Relaxed structures from a DFT study of CH3C(O)CHC(CH2)O adsorbed on Al/Cu-terminated θ-CuAl2(101)

They can include metastable forms and reference structures, such as a clean host or a free molecule. Learned potentials proposed many of the starting structures, and made any amorphous part.

A slab (Al48C5Cu24H6O2), relaxed in rev-vdW-DF2 with the first 30 atoms held:
85
Lattice="12.0884 0 0 -3.0221 11.6434 0 0 0 22.5" pbc="T T F"
Al 3.979 2.763 6
Al 10.023 2.763 6
Al 0.957 6.644 6
Al 7.001 6.644 6
Al -2.065 10.525 6
Al 3.979 10.525 6
Cu 0 1.254 6.348
Cu 6.044 1.254 6.348
Cu 3.022 5.135 6.348
Cu 9.066 5.135 6.348
Cu 0 9.016 6.348
Cu 6.044 9.016 6.348
Al 0.957 3.626 6.696
Al 7.001 3.626 6.696
Al 3.979 7.507 6.696
Al 10.023 7.507 6.696
Al 0.957 11.388 6.696
Al 7.001 11.388 6.696
Al 2.065 1.235 7.896
Al 8.11 1.235 7.896
Al -0.957 5.116 7.896
Al 5.088 5.116 7.896
Al 2.065 8.997 7.896
Al 8.11 8.997 7.896
Cu 3.022 3.607 8.244
Cu 9.066 3.607 8.244
Cu 0 7.488 8.244
Cu 6.044 7.488 8.244
Cu 3.022 11.369 8.244
Cu 9.066 11.369 8.244
Al 5.071 2.07 8.603
Al 11.088 2.082 8.591
Al 2.039 5.962 8.585
Al 8.094 5.96 8.591
Al -0.969 9.841 8.588
Al 5.078 9.852 8.581
Al 0.963 3.573 9.731
Al 6.969 3.591 9.72
Al 10.056 7.42 9.725
Al 3.982 7.451 9.746
Al 0.962 11.329 9.751
Al 6.997 11.364 9.754
Cu 3.016 2.048 10.138
Cu -0.006 5.92 10.143
Cu 6.025 5.928 10.126
Cu 2.993 9.808 10.132
Cu 9.012 2.092 10.223
Cu 9.072 9.797 10.159
Al 0.994 0.489 10.511
Al 6.964 0.552 10.497
Al 3.972 4.397 10.501
Al 10.027 4.403 10.502
Al 7.055 8.211 10.519
Al 0.964 8.251 10.505
Al 5.06 9.695 11.522
Al 11.142 2.017 11.564
Al -0.971 9.757 11.642
Al 5.088 2.059 11.69
Al 2.017 5.887 11.671
Al 8.028 5.872 11.712
Cu 9.022 0.342 11.946
Cu 3.068 0.45 12.03
Cu 0.036 4.311 12.026
Cu 6.007 4.355 12.022
Cu 9.13 8.128 11.965
Cu 3.036 8.203 12.027
Al 1.75 2.605 12.304
Al 4.684 6.436 12.345
Al 1.679 10.299 12.333
Al 7.875 10.378 12.288
Al 8.025 3.088 12.364
Al -1.325 6.384 12.363
H 7.348 0.523 13.937
O 8.764 2.681 13.94
C 8.426 0.331 13.955
O 8.171 10.806 13.995
C 9.255 1.451 14.159
H 5.708 11.028 14.404
H 1.504 0.139 14.576
C 11.457 0.302 14.635
C 10.611 1.386 14.655
H 10.983 2.311 15.099
C 0.703 0.332 15.31
H 0.893 1.292 15.807
H -2.271 11.166 16.056

A slab (Al48C5Cu24H6O2), relaxed in rev-vdW-DF2 with the first 30 atoms held:
85
Lattice="12.0884 0 0 -3.0221 11.6434 0 0 0 22.5" pbc="T T F"
Al 3.979 2.763 6
Al 10.023 2.763 6
Al 0.957 6.644 6
Al 7.001 6.644 6
Al -2.065 10.525 6
Al 3.979 10.525 6
Cu 0 1.254 6.348
Cu 6.044 1.254 6.348
Cu 3.022 5.135 6.348
Cu 9.066 5.135 6.348
Cu 0 9.016 6.348
Cu 6.044 9.016 6.348
Al 0.957 3.626 6.696
Al 7.001 3.626 6.696
Al 3.979 7.507 6.696
Al 10.023 7.507 6.696
Al 0.957 11.388 6.696
Al 7.001 11.388 6.696
Al 2.065 1.235 7.896
Al 8.11 1.235 7.896
Al -0.957 5.116 7.896
Al 5.088 5.116 7.896
Al 2.065 8.997 7.896
Al 8.11 8.997 7.896
Cu 3.022 3.607 8.244
Cu 9.066 3.607 8.244
Cu 0 7.488 8.244
Cu 6.044 7.488 8.244
Cu 3.022 11.369 8.244
Cu 9.066 11.369 8.244
Al 5.091 2.071 8.611
Al 11.141 2.101 8.582
Al 2.004 5.955 8.605
Al 8.103 5.962 8.598
Al 5.063 9.842 8.583
Al -0.949 9.853 8.602
Al 7.009 3.576 9.746
Al 3.987 7.435 9.747
Al 6.995 11.338 9.712
Al 0.973 3.575 9.8
Al 9.997 7.451 9.797
Al 0.993 11.325 9.757
Cu 3.049 2.041 10.14
Cu 9.069 2.059 10.129
Cu 6.06 5.945 10.136
Cu 3.021 9.803 10.135
Cu 9.059 9.848 10.086
Cu -0.065 5.962 10.318
Al 1.066 0.461 10.465
Al 6.99 0.552 10.532
Al 4.058 4.351 10.499
Al 10.057 4.411 10.475
Al 0.961 8.27 10.523
Al 6.987 8.3 10.522
Al 11.161 1.918 11.55
Al 2.097 5.87 11.559
Al 5.134 2.054 11.709
Al -1.007 9.775 11.716
Al 5.042 9.818 11.657
Al 8.164 5.948 11.813
Cu 3.133 0.408 12.04
Cu 9.065 0.49 11.987
Cu 6.147 4.339 12.01
Cu 3.091 8.188 12.022
Cu 9.005 8.377 11.973
Cu 0.097 4.197 12.107
Al 1.778 2.448 12.343
Al 8.194 2.952 12.347
Al 4.743 6.405 12.338
Al 1.725 10.269 12.348
Al 7.724 10.433 12.314
Al -1.212 6.964 12.513
O 9.582 5.796 13.382
C 10.014 4.656 13.939
O -0.092 6.838 13.943
C 9.058 3.631 14.204
C -0.674 4.527 14.219
C 0.187 5.638 14.391
H 8.114 4.018 14.609
H -0.376 3.609 14.726
H 2.257 6.07 14.749
H 9.443 2.779 14.774
C 1.426 5.525 15.222
H 1.714 4.481 15.395
H 1.235 6.008 16.196

A slab (Al48C5Cu24H6O2), relaxed in rev-vdW-DF2 with the first 30 atoms held:
85
Lattice="12.0884 0 0 -3.0221 11.6434 0 0 0 22.5" pbc="T T F"
Al 3.979 2.763 6
Al 10.023 2.763 6
Al 0.957 6.644 6
Al 7.001 6.644 6
Al -2.065 10.525 6
Al 3.979 10.525 6
Cu 0 1.254 6.348
Cu 6.044 1.254 6.348
Cu 3.022 5.135 6.348
Cu 9.066 5.135 6.348
Cu 0 9.016 6.348
Cu 6.044 9.016 6.348
Al 0.957 3.626 6.696
Al 7.001 3.626 6.696
Al 3.979 7.507 6.696
Al 10.023 7.507 6.696
Al 0.957 11.388 6.696
Al 7.001 11.388 6.696
Al 2.065 1.235 7.896
Al 8.11 1.235 7.896
Al -0.957 5.116 7.896
Al 5.088 5.116 7.896
Al 2.065 8.997 7.896
Al 8.11 8.997 7.896
Cu 3.022 3.607 8.244
Cu 9.066 3.607 8.244
Cu 0 7.488 8.244
Cu 6.044 7.488 8.244
Cu 3.022 11.369 8.244
Cu 9.066 11.369 8.244
Al 5.053 2.082 8.591
Al 11.161 2.115 8.617
Al 2.009 5.951 8.603
Al 8.096 5.953 8.596
Al -0.975 9.841 8.578
Al 5.062 9.845 8.579
Al 6.995 3.564 9.747
Al 3.966 7.458 9.705
Al 10.003 7.464 9.715
Al 0.98 11.307 9.716
Al 6.998 11.338 9.731
Al 0.998 3.636 9.844
Cu 9.026 2.039 10.128
Cu 6.019 5.921 10.106
Cu 3.012 9.811 10.127
Cu 9.039 9.803 10.116
Cu 3.01 2.057 10.177
Cu -0.011 5.954 10.304
Al 1.017 0.406 10.46
Al 6.972 0.512 10.503
Al 9.924 4.446 10.475
Al 1.004 8.235 10.533
Al 6.976 8.303 10.472
Al 3.899 4.454 10.576
Al 11.066 1.852 11.554
Al 5.035 2.027 11.651
Al 8.068 5.979 11.676
Al -1.024 9.735 11.683
Al 5.039 9.79 11.665
Al 2.07 5.947 11.891
Cu 3.082 0.341 11.952
Cu 9.037 0.433 12.027
Cu -0.249 4.17 11.984
Cu 6.064 4.356 12.016
Cu 3.099 8.236 12.011
Cu 9.003 8.253 11.999
Al 1.64 2.374 12.256
Al 7.678 2.53 12.331
Al 4.947 6.667 12.26
Al -1.056 6.995 12.338
Al 7.712 10.35 12.334
Al 1.71 10.272 12.354
O 1.957 3.164 13.843
C 1.309 4.314 14.046
C 2.052 5.511 14.036
O -0.76 6.515 14.061
C -0.13 4.217 14.229
H 3.12 5.375 14.226
C -1.025 5.271 14.428
H 8.931 5.49 14.488
H 1.595 6.403 14.472
H -0.467 3.229 14.551
C 9.743 5.051 15.091
H 9.537 3.989 15.274
H 9.742 5.59 16.053

A slab (Al48C5Cu24H6O2), relaxed in rev-vdW-DF2 with the first 30 atoms held:
85
Lattice="12.0884 0 0 -3.0221 11.6434 0 0 0 22.5" pbc="T T F"
Al 3.979 2.763 6
Al 10.023 2.763 6
Al 0.957 6.644 6
Al 7.001 6.644 6
Al -2.065 10.525 6
Al 3.979 10.525 6
Cu 0 1.254 6.348
Cu 6.044 1.254 6.348
Cu 3.022 5.135 6.348
Cu 9.066 5.135 6.348
Cu 0 9.016 6.348
Cu 6.044 9.016 6.348
Al 0.957 3.626 6.696
Al 7.001 3.626 6.696
Al 3.979 7.507 6.696
Al 10.023 7.507 6.696
Al 0.957 11.388 6.696
Al 7.001 11.388 6.696
Al 2.065 1.235 7.896
Al 8.11 1.235 7.896
Al -0.957 5.116 7.896
Al 5.088 5.116 7.896
Al 2.065 8.997 7.896
Al 8.11 8.997 7.896
Cu 3.022 3.607 8.244
Cu 9.066 3.607 8.244
Cu 0 7.488 8.244
Cu 6.044 7.488 8.244
Cu 3.022 11.369 8.244
Cu 9.066 11.369 8.244
Al 5.081 2.081 8.598
Al 11.071 2.074 8.605
Al 2.041 5.961 8.583
Al 8.117 5.972 8.602
Al -0.953 9.834 8.611
Al 5.097 9.864 8.582
Al 0.965 3.554 9.746
Al 3.973 7.458 9.712
Al 0.965 11.338 9.747
Al 6.975 3.571 9.796
Al 10.06 7.444 9.757
Al 7.018 11.338 9.8
Cu 3.039 2.064 10.136
Cu -0.001 5.922 10.135
Cu 6.037 5.968 10.086
Cu 3.026 9.822 10.13
Cu 9.094 9.803 10.14
Cu 9.002 2.082 10.317
Al 1.038 0.47 10.499
Al 7.036 0.532 10.475
Al 3.965 4.419 10.522
Al 10.027 4.39 10.524
Al 7.11 8.224 10.465
Al 0.946 8.315 10.532
Al 11.165 1.99 11.557
Al 5.118 9.682 11.551
Al 2.02 5.938 11.657
Al 8.059 5.896 11.716
Al -0.91 9.817 11.71
Al 5.143 2.068 11.813
Cu 3.127 0.458 12.011
Cu 0.07 4.307 12.022
Cu 5.983 4.497 11.973
Cu 9.177 8.171 12.04
Cu 3.022 8.254 11.988
Cu 9.166 0.318 12.106
Al 1.722 2.525 12.338
Al -1.296 6.389 12.348
Al 4.702 6.553 12.314
Al 7.822 10.21 12.343
Al 2.158 10.72 12.349
Al 7.857 3.088 12.512
O 6.567 1.919 13.382
C 7.003 0.78 13.939
O 8.979 2.968 13.94
C 8.404 0.656 14.218
C 3.027 11.396 14.205
C 9.263 1.769 14.388
H 5.106 0.138 14.614
H 11.329 2.216 14.745
H 5.682 11.383 14.727
H 3.415 10.545 14.773
C 10.504 1.66 15.214
H 10.802 0.617 15.377
H 10.312 2.132 16.193

A slab (Al48C5Cu24H6O2), relaxed in rev-vdW-DF2 with the first 30 atoms held:
85
Lattice="12.0884 0 0 -3.0221 11.6434 0 0 0 22.5" pbc="T T F"
Al 3.979 2.763 6
Al 10.023 2.763 6
Al 0.957 6.644 6
Al 7.001 6.644 6
Al -2.065 10.525 6
Al 3.979 10.525 6
Cu 0 1.254 6.348
Cu 6.044 1.254 6.348
Cu 3.022 5.135 6.348
Cu 9.066 5.135 6.348
Cu 0 9.016 6.348
Cu 6.044 9.016 6.348
Al 0.957 3.626 6.696
Al 7.001 3.626 6.696
Al 3.979 7.507 6.696
Al 10.023 7.507 6.696
Al 0.957 11.388 6.696
Al 7.001 11.388 6.696
Al 2.065 1.235 7.896
Al 8.11 1.235 7.896
Al -0.957 5.116 7.896
Al 5.088 5.116 7.896
Al 2.065 8.997 7.896
Al 8.11 8.997 7.896
Cu 3.022 3.607 8.244
Cu 9.066 3.607 8.244
Cu 0 7.488 8.244
Cu 6.044 7.488 8.244
Cu 3.022 11.369 8.244
Cu 9.066 11.369 8.244
Al 5.026 2.074 8.605
Al 11.125 2.081 8.598
Al 2.073 5.972 8.602
Al 8.085 5.96 8.583
Al 5.091 9.833 8.611
Al -0.948 9.864 8.582
Al 7.009 3.554 9.747
Al 10.017 7.457 9.712
Al 7.008 11.338 9.746
Al 0.931 3.571 9.797
Al 4.015 7.444 9.757
Al 0.973 11.337 9.799
Cu 9.081 2.064 10.136
Cu 6.043 5.922 10.135
Cu -0.007 5.967 10.086
Cu 3.049 9.803 10.14
Cu 9.069 9.821 10.129
Cu 2.956 2.081 10.317
Al 0.989 0.53 10.475
Al 7.079 0.47 10.499
Al 3.982 4.389 10.523
Al 10.009 4.419 10.522
Al 1.066 8.223 10.465
Al 6.989 8.314 10.532
Al -0.928 9.68 11.549
Al 5.117 1.989 11.559
Al 2.015 5.894 11.717
Al 8.063 5.936 11.658
Al 5.133 9.817 11.709
Al 11.184 2.067 11.811
Cu 9.167 0.458 12.009
Cu 6.112 4.306 12.022
Cu -0.062 4.496 11.973
Cu 3.132 8.17 12.04
Cu 9.065 8.251 11.987
Cu 3.117 0.315 12.105
Al 7.763 2.524 12.339
Al 4.747 6.388 12.348
Al -1.343 6.552 12.314
Al 1.776 10.21 12.342
Al 8.189 10.711 12.346
Al 1.807 3.081 12.513
O 0.512 1.913 13.38
C 0.942 0.773 13.938
O 2.926 2.952 13.943
C 2.343 0.642 14.215
C 9.051 11.392 14.203
C 3.206 1.751 14.387
H 11.129 0.137 14.607
H 5.272 2.191 14.75
H -0.383 11.366 14.722
H -2.654 10.541 14.774
C 4.445 1.635 15.215
H 4.74 0.59 15.372
H 4.252 2.102 16.197
